Simulation summary

CuPtBa2N (P4/mmm, no. 123)
functional: PBEsol+SOC
mean density of states in a window of roughly ±0.2 eV centred on E_F: 0.413 states/eV per atom

Ga2Al2NSb3 (R3m)
functional: r2SCAN
lowest q = 0 optical phonon frequency ν_opt (minus sign if imaginary): -87.45 cm⁻¹

CaRaBaSeO6 (F-43m, no. 216)
functional: r2SCAN+D3(BJ)
remark: doubtful
hole eff. mass (directional harmonic avg.): 1.969 m_0

InGaV2As4 (Amm2)
functional: r2SCAN
magnetic moment per atom: 0.5 μB per atom

Sn3CoRe2 (Cmmm, no. 65), keeping the Mn2CoSn3 lattice
functional: r2SCAN
mean NN distance: 2.704 Å
mean distance between the rhenium site and the 10 closest atoms: 2.741 Å

r-BN (R3m, no. 160)
functional: PBEsol on HSE06 bands+SOC
isotropically averaged electron mobility μ_e at 300 K: 257.8 cm² V⁻¹ s⁻¹
in-plane (basal) electron mobility at 300 K: 304.3 cm² V⁻¹ s⁻¹
300 K electron mobility along the crystallographic c-axis: 164.8 cm² V⁻¹ s⁻¹
mean electron mobility in the plane of strain at 300 K: 304.3 cm² V⁻¹ s⁻¹
cross-plane electron mobility (normal to the strained plane, 300 K): 164.8 cm² V⁻¹ s⁻¹
directionally averaged hole mobility at 300 K: 142.4 cm² V⁻¹ s⁻¹
experiment: BN (cubic, F-43m): electron mobility 200 cm²/(V s) (300 K), hole mobility 500 cm²/(V s) (300 K, p-type, acceptor concentration 5e18 cm-3); BN (zincblende, F-43m): electron mobility 200 cm²/(V s) (n-type, highest achieved, donor density 6e16 cm-3)

InFrSe2 (R-3m, no. 166)
functional: r2SCAN+D3(BJ)-ATM
CBM effective mass: 0.14 m_0

AsSI (C2/m, no. 12)
functional: MACE-MPA-0+D3(BJ) (machine-learned potential)
lowest q = 0 optical phonon frequency ν_opt (minus sign if imaginary): -44.64 cm⁻¹

Ga5P2As2Sb (R3m), at 6 GPa
functional: PBEsol
lowest q = 0 optical phonon frequency ν_opt (minus sign if imaginary): 33.16 cm⁻¹

Al2PdY (Cmcm, no. 63)
functional: PBEsol
volume per atom: 19 Å³/atom

A15 V3Ge, [001]–[110] shear strain: +1.2%
functional: HSEsol
mean density of states in a window of roughly ±0.2 eV centred on E_F: 1.003 states/eV per atom
ΔE vs. the undeformed cell: -0.386 meV/atom
τ: 0.200 GPa

FeMnO3 (R3, no. 146)
functional: rVV10
magnetic moment per atom: 0.6 μB per atom